First-principles data

| crystal | symmetry | system | theory | remark | calculated electronic band gap [eV] | lab value |
|---|---|---|---|---|---|---|
| Sn2HgCdCu4Te8 | Amm2 | at 2 GPa | HSE06 | - | 0.5 | - |
| CrIn | Fd-3m | - | HISS | - | 0.0 | - |
| tellurium | Pm-3m | at 1.5 GPa | HSE06 | - | 0.0 | Te (trigonal) at ambient pressure: band gap 0.33 eV (thermal gap) |
| Ag2SiTe3 | Imm2 | +0.75% uniaxial strain along [100] | HSEsol | - | 0.0 | - |
| MoW3Te8 | Pm | - | HSE06+D3(BJ) | - | 0.0 | - |
| MgCs2Si | Cmcm | - | B3LYP | - | 1.1 | - |
| Ag4Ge2S4TeSe | Cm | -1% biaxial strain in the (001) plane | GW (G0W0@r²SCAN) | - | 1.3 | - |
| ZrTeFI | R3m | R3m order with 55% unlike pairs | GW (G0W0@PBE) | - | 1.6 | - |
| Mo5Nb2 | C2/m | +3% biaxial strain in the (001) plane | LDA | - | 0.0 | - |
| SnPtSe3 | C2/m | +3.6% shear strain between [100] and [010] | MS0 | - | 1.0 | - |
| digadolinium carbide | R-3m | - | HSE06 | - | 0.0 | - |
| ZrHfAg2Y2S8 | C2/m | - | HSE06 | - | 1.6 | - |
| VZrS3Se | Pm | - | HSE06 | doubtful | 0.3 | - |
| CrTiP | P-62m | +0.8% biaxial strain in the (0001) plane | HSE06 | - | 0.0 | - |
| RhCo3Al4 | P4/mmm | +2.25% uniaxial strain along [001] | HSE06 | - | 0.0 | - |
| MgGa2HfO6 | R3 | +3% uniaxial strain along [0001] | HSE06 | - | 5.2 | - |
| C7H8N4S | P21 | -1% biaxial strain in the (001) plane | r²SCAN+D3(BJ) | - | 2.8 | - |
| Ni2ZrAs2 | I4/mmm | on the lattice of ZrNi2P2 | r2SCAN | - | 0.0 | - |
| Sc3HfBe8 | Fmmm | - | HISS | - | 0.0 | - |
| rock-salt cesium fluoride | Fm-3m | - | r2SCAN | - | 6.1 | band gap 9.9 eV (rocksalt) |
| C18H16N2O4 | P-1 | at 3 GPa | HISS | - | 3.6 | - |
| GaNi9Sc2 | P4/mmm | +2.4% biaxial strain in the (001) plane, other dimensions held | HSEsol | - | 0.0 | - |
| CrTa2Ba3O9 | P-3m1 | - | HSE06 | - | 0.0 | - |
| Sn5C4O | Immm | - | r²SCAN-L | - | 0.0 | - |
| SnCd2Sr3Ge | C2/m | - | GAM | - | 0.0 | - |
| NiCoZr2Si2 | R-3m | - | r2SCAN | - | 0.0 | - |
| niobium pentafluoride | P4/n | - | DD-r²SCANH | - | 10.2 | - |
| SnPtRhSc | I-4m2 | - | WC | - | 0.0 | - |
| Al2NiIrCo4 | Cmmm | - | PBEsol+DMFT | - | 0.0 | - |
| cubic perovskite barium ruthenate | Pm-3m | - | vdW-DF-C09 | - | 0.0 | - |
| In2MgSiSe6 | R-3 | on the lattice of MgLa2SiSe6 | vdW-DF-cx | - | 0.0 | - |
| NaFeAlH6 | P312 | -0.75% biaxial strain in the (0001) plane | B3LYP | - | 3.5 | - |